PBE+D3(BJ) run on CsCl-type CsH in Pm-3m, neutral H vacancy, 32-atom cell, H-rich (remark: doubtful: it includes the strain energy of another functional's geometry) finished: formation energy E_f = 0.87 eV
MS2 run on Sb2SSeTe, neutral Te vacancy (6-fold site) in a sheet, 20-atom cell, from the pure elements (remark: doubtful: it includes the strain energy of another functional's geometry) finished: formation energy E_f = 1.39 eV
r2SCAN run on MoN in P6₃/mmc, No. 194, neutral Mo vacancy (site 2 of 2), molybdenum-rich, 32 atoms/cell finished: formation energy E_f = 0.03 eV
r2SCAN run on NbSi₃C₄ in P3m1, No. 156, neutral C vacancy (site 2 of 4), 32-atom cell, chemical potentials of the pure elements finished: formation energy E_f = 2.82 eV
PBEsol run on Ba₂FeNbO₆ in P4/mmm, No. 123, neutral O vacancy (next to 2 Nb), 30-atom cell, chemical potentials of the pure elements (remark: not the ground state) finished: formation energy E_f = 5.29 eV
MACE-MPA-0 (machine-learned potential) run on HfZrO4 in P-4m2, neutral Zr vacancy, 24-atom cell, from the pure elements finished: formation energy E_f = 15.64 eV
RPBE run on rutile GeO₂ in P4₂/mnm, No. 136, neutral Ge vacancy, oxygen-rich, 24 atoms/cell (remark: doubtful: it includes the strain energy of another functional's geometry) finished: formation energy E_f = 6.10 eV
PBE+D3(BJ) run on Ti₂SSe₃ in P3m1, No. 156, neutral S vacancy, 24-atom cell, chemical potentials of the pure elements finished: formation energy E_f = 3.35 eV
PBEsol run on TiSiO₄ in F4̄3m, No. 216, neutral O vacancy, 24-atom cell, chemical potentials of the pure elements (remark: doubtful) finished: formation energy E_f = 5.80 eV
PBE run on chalcopyrite AgInSe₂, neutral Ag vacancy, 32-atom cell, chemical potentials of the pure elements finished: formation energy E_f = 0.90 eV
PBEsol run on Li2TaNbO6 in R3, neutral Nb vacancy, 40-atom cell, from the pure elements (remark: doubtful: it includes the strain energy of another functional's geometry) finished: formation energy E_f = 17.68 eV
r2SCAN run on SnSi₄Ge₅ in Cm, No. 8, neutral Si vacancy (site 1 of 2), 30-atom cell, chemical potentials of the pure elements (remark: doubtful: it includes the strain energy of another functional's geometry) finished: formation energy E_f = 2.01 eV